Calculated properties

## Np$_2$KCs$_2$O$_7$ (space group P-1)
r²SCAN+U results
mean Bader charge (Cs): 0.85 e
mean Bader charge (K): 0.86 e
mean Bader charge (Np): 2.75 e
mean Bader charge (O): -1.15 e

## InPu2F8 (space group Cm)
r²SCAN+U results
electrons per atom (filled shells, Pu 5f): 4.8
band centre from the Fermi level (filled shells, Pu 5f): -2.25 eV
electrons per atom (filled shells, F 2p): 5.5
band centre from the Fermi level (filled shells, F 2p): -5.22 eV

## BaPtAs2 (space group P2/m)
HSE06 results
calculated band gap: 0.00 eV

## La2CuZn4Ga3 (space group P-4m2)
r²SCAN results
bulk modulus: 82 GPa